Computed values

According to r²SCAN+rVV10, YScIr [Pnma] has an electronic density of states near the Fermi level (within about 0.4 eV) of 0.811 states/eV per atom.